First-principles data

monoclinic Ga2AsSb (001) surface [P21], 10.9 Å film | v2-sregTM | work function: 3.93 eV
tetragonal ScV2 (110) surface [I4/mmm], 4.5 Å film | PBEsol | work function: 2.85 eV
RhPt8Pd2 [C2/m], (001) surface, 11.9 Å film | r2SCAN | work function: 5.11 eV
In3Se2S2 [C2/m], (001) surface, 6.6 Å film | HSE06 | work function: 4.68 eV
AuCu8, (101) film, about 10 Å thick ({311} on the underlying cubic axes) | PBEsol | work function: 4.60 eV
rhombohedral Pt3Ag (11-20) surface [R-3m], 8.3 Å film | r2SCAN+SOC | work function: 4.90 eV
monoclinic Y2Hf2N3 (010) surface [C2/m], 6.7 Å film | HISS | work function: 2.96 eV
tetragonal Mg2TiAu3 (101) surface [P4/mmm], 12.1 Å film | r2SCAN | work function: 3.97 eV
monoclinic MoNiB2 (010) surface [P21/m], 9.1 Å film | LDA | work function: 5.08 eV
La2Au4Ag3 [Fmmm], (001) surface, 7.2 Å film | HSE12 (remark: doubtful) | work function: 3.66 eV
monoclinic NiV2S4 (010) surface [C2/m], 7.9 Å film | TASK | work function: 4.99 eV
SrCaPtAl [R3m], (11-20) surface, 12.9 Å film | r2SCAN | work function: 3.09 eV
NbPt, film, in (100) orientation,, about 9 Å thick, with Ta for the outermost Nb | HSE06 | work function: 4.95 eV
tetragonal CaCo2Sb2 (100) surface [I4/mmm], 8.5 Å film | PBEsol | work function: 4.16 eV
Ta3MoN4 [P2/m], (110) surface, 12.5 Å film | PBEsol | work function: 4.46 eV
Mg3Si2, film, in (100) orientation,, about 8 Å thick, with In for the outermost Mg | PBEsol | work function: 3.88 eV